First-principles data

PET-OMat-S (machine-learned potential) predicts that Zn substituting for Fe in Hf5FeSb2 [C2/c] (1 in 4) has a ΔE_sub of 0.26 eV.
hybrid DFT (HSE06) gives Hf2Ni2Au [P4/mbm] a calculated band gap E_g of 0.00 eV.
DFT (r2SCAN) predicts that a Co dopant on a Ni site (next to 3 Ge and 3 Si) in Ni₄Pt₄Ge₅Si₃ [Cm, no. 8] (1/8 substitution) has an a-axis length of 10.85 Å, a lattice parameter b of 7.098 Å, a lattice constant c of 5.981 Å, a mean distance between the dopant and its 6 nearest neighbours of 2.359 Å and a per-atom volume change ΔV/V_0 of -0.396 %.
vdW-DF-cx gives Ta₄HfC₄ [I4/m, no. 87] a mean density of states in a window of roughly ±0.4 eV centred on E_F of 0.386 states/eV per atom.
hybrid DFT (HSE06) predicts that ruthenium diboride [Pmmn, no. 59] has a mean density of states in a window of roughly ±0.4 eV centred on E_F of 0.141 states/eV per atom.
DFT (PBEsol) predicts that the Al₂TbSi₂(11-20) surface [P-3m1, no. 164] (thickness t = 4.2 Å) has an average nearest-neighbor distance ⟨d_NN⟩ of 2.559 Å, a slab thickness between the outermost nuclei of 2.460 Å and a shortest interatomic contact of 2.481 Å.
DFT (r2SCAN) predicts that Au3Cu4 [Fmmm] has a volume of 14.1 Å^3/atom.
hybrid DFT (HSE06) predicts that Ba substituting for K in KTe3O6F [R-3] (1 in 4) (remark: doubtful: it includes the strain energy of another functional's geometry) has a ΔE_sub of -0.43 eV.
optB88-vdW gives Rh substituting for Ru in RuO2 [P42/mnm] (1 in 8) a mean density of states in a window of roughly ±0.4 eV centred on E_F of 0.589 states/eV per atom.
rVV10 predicts that TiHf₂Te₆ [P-3m1, no. 164] has a mean density of states in a window of roughly ±0.4 eV centred on E_F of 0.399 states/eV per atom.
PET-MAD-S 1.6 (machine-learned potential) predicts that a La dopant on a Ba site (18-fold site) in Ga₅Ba₃ [P6₃/mmc, no. 194] (1/12 substitution) has a ΔE_sub of 0.69 eV.
HISS gives the (100) surface of YFe4As2 [P42/mnm] (10.7 Å film) a total magnetic moment per atom of 1.54 μ_B/atom.
HSE12+SOC predicts that YScPt2Ag2 [Pm] has a mean density of states in a window of roughly ±0.4 eV centred on E_F of 0.372 states/eV per atom.
BEEF-vdW predicts that the (010) surface of TaNbNi2Al4 [Cm] (5.6 Å film) has an electron work function of 4.49 eV.
DFT (PBEsol) predicts that Ga substituting for Al in TiCu6Al [Pmm2] (1 in 4) has an a-axis length of 4.263 Å, a lattice parameter b of 5.093 Å, a lattice constant c of 4.505 Å, a mean distance between the dopant and its 12 nearest neighbours of 2.590 Å and a per-atom volume change ΔV/V_0 of 0.130 %.
DFT (PBEsol) gives manganese aluminum [I4₁/amd, no. 141] a total magnetic moment per atom of 1.29 μ_B/atom.